| crystal | space group | functional | real relative permittivity (n² − k²) at 633 nm | ε2 at 633 nm |
|---|---|---|---|---|
| Pt2InGe2 | C2/m | r2SCAN | 7.1 | 25 |
| Cu2InGeTe4 | I-42m | r2SCAN+rVV10 | 9.5 | 7.1 |
| In3Se | No. 74 | r2SCAN+rVV10 | -3.2 | 22 |
| double perovskite OsMgSr2O6 | - | r2SCAN | 5.2 | 0.11 |
| ZrTiCu2 | P4/mmm | r2SCAN | -2.3 | 17 |
| ZnAu4Ag2 | No. 65 | r2SCAN | -18 | 4.9 |
| Sc6As2P3Te | No. 12 | r2SCAN | 9.9 | 12 |
| Pb2RbF7 | No. 65 | r2SCAN | 0.62 | 0.22 |
| Y3Ni8Ga | R3m | r2SCAN | -3.3 | 23 |
| LaRu2Si2 | I4/mmm | r2SCAN | 7.4 | 17 |
| Ir3Rh2Mo3 | No. 71 | r2SCAN | -7.3 | 49 |
| Hf5In2 | C2/m | r2SCAN | 1.2 | 21 |
| Hf4RhAu | P4/mmm | r2SCAN | 2.3 | 22 |
| ZrAs | Fm-3m | r2SCAN | 2.8 | 8.6 |
| Au2Ba5N2 | No. 12 | r2SCAN+rVV10 | 2.4 | 8.6 |
| RhRuMnNb | No. 216 | r2SCAN | 16 | 29 |
| HfZr4Rh | C2/m | r2SCAN | -4.4 | 24 |
| SnAgLa | No. 62 | r2SCAN | 5.2 | 19 |
| CaMg8Ga4 | I4/mmm | r2SCAN | -21 | 22 |
| PdTa2Te5 | No. 63 | r2SCAN+rVV10 | 9.5 | 11 |
| Cu4ZrYSi4 | No. 123 | r2SCAN | -0.10 | 21 |
| Al5Mg4 | No. 194 | r2SCAN | -31 | 31 |
| Ni2RuPd | P4/mmm | r2SCAN | -26 | 28 |
| Ga2ZnPdY | No. 119 | r2SCAN | -8.4 | 8.7 |